{"compound": "Cu2Ga2STe3", "space_group": "C2", "method": "PET-MAD-S 1.6 (machine-learned potential)", "heat of formation [eV per atom]": -0.4}
{"compound": "Cd4STe4Zn", "space_group": "R3m", "method": "PET-MAD-S 1.6 (machine-learned potential)", "remark": "without LO-TO splitting", "highest phonon wavenumber at q = 0 (without LO–TO splitting) [cm^-1]": 268}
{"compound": "AlV", "space_group": "Cmmm", "method": "LDA", "electronic DOS in a window of about ±0.4 eV centered on the Fermi energy [states/eV per atom]": 0.735}
{"compound": "Au4BiCd2Sb2Sn3", "space_group": "I-42m", "method": "r2SCAN+SOC", "remark": "doubtful", "electronic DOS in a window of about ±0.4 eV centered on the Fermi energy [states/eV per atom]": 0.355}
{"compound": "GaN6Sc2Y3", "space_group": "P3m1", "method": "AM05", "remark": "doubtful: the gap is so narrow that the bands may be inverted", "effective mass of electrons [mₑ]": 0.24}
{"compound": "MgSn5", "space_group": "P-62m", "system": "+2.25% uniaxial strain along [0001], other dimensions held", "method": "PBEsol", "remark": "doubtful", "energy relative to the unstrained structure [meV per atom]": 3.375}
{"compound": "ordered Si0.5Ge0.5O2", "space_group": "I-4", "system": "1 + 1 superlattice", "method": "HSE06", "calculated band gap [eV]": 6.8}
{"compound": "KLiO4Zn3", "space_group": "Cm", "method": "PBEsol", "volume [Å3/atom]": 12}
{"compound": "N2OTaY", "space_group": "Ima2", "method": "PBEsol", "polycrystalline shear wave velocity [km s⁻¹]": 3.550, "θ_D from the mean sound velocity [K]": 512.0}
{"compound": "ordered Sc0.5In0.5N", "space_group": "I41/amd", "system": "at 7.5 GPa", "method": "HSE06", "calculated direct gap E_g,dir [eV]": 3.092}
{"compound": "LiN3", "space_group": "C2/m", "method": "LDA", "volume [Å3/atom]": 10}
{"compound": "SSc3Se2", "space_group": "Cmcm", "method": "SevenNet-l3i5 (machine-learned potential)", "incompressibility [GPa]": 85}
{"compound": "Fe6Ge2Si", "space_group": "P-62m", "method": "HSE12", "remark": "doubtful: it relaxed to a cell whose proportions differ from the given one's by over 8%", "total magnetic moment per atom [μB/atom]": 2.0}
{"compound": "vacancy-ordered double perovskite Cl6Rb2Ti", "method": "LDA", "calculated band gap [eV]": 2.0}
{"compound": "ordered Mg0.6Zn0.4Se", "space_group": "I-4m2", "method": "PET-MAD-S 1.6 (machine-learned potential)", "heat of formation [eV per atom]": -1.2}
{"compound": "AsGa3Sb2", "space_group": "P3m1", "system": "at 4 GPa", "method": "r2SCAN+SOC", "volume [Å3/atom]": 25}
{"compound": "YPdAl2", "space_group": "Cmcm", "method": "r2SCAN", "volume [Å3/atom]": 19}
{"compound": "K4PtP2S8", "space_group": "P-1", "method": "r2SCAN", "remark": "without LO-TO splitting", "highest phonon wavenumber at q = 0 (without LO–TO splitting) [cm^-1]": 599}
{"compound": "Au4Cr", "space_group": "C2/m", "method": "PBEsol", "total magnetic moment per atom [μB/atom]": 0.0}
{"compound": "Al7Co", "space_group": "Fm-3m", "system": "on the lattice of CoPd7", "method": "PBEsol+DMFT", "max. long-lived d moment (PM state) [μ_B]": 0.181, "maximum instantaneous local moment of a d shell [μ_B]": 1.365, "quasiparticle mass enhancement": 1.145}
{"compound": "Mg5Te6Zn", "space_group": "P-31m", "system": "-2% uniaxial strain along [0001]", "method": "HSE06", "remark": "without LO-TO splitting", "highest phonon wavenumber at q = 0 (without LO–TO splitting) [cm^-1]": 303}
{"compound": "ordered InP0.75As0.25", "space_group": "R-3m", "method": "optB88-vdW", "electronic DOS in a window of about ±0.2 eV centered on the Fermi energy [states/eV per atom]": 0.507}
{"compound": "Ge2Te2TiZr", "space_group": "P4mm", "method": "HSE06", "elastic constant C44 [GPa]": 73.33, "Poisson's ratio ν_H in the Hill approximation": 0.215, "longitudinal sound velocity v_l (polycrystalline) [km s⁻¹]": 5.130, "polycrystalline shear wave velocity [km s⁻¹]": 3.090, "θ_D from the mean sound velocity [K]": 373.2}
{"compound": "LaO8V2Y", "space_group": "I-4", "system": "-1% biaxial strain in the (100) plane", "method": "r2SCAN", "static dielectric constant ε_0": 17}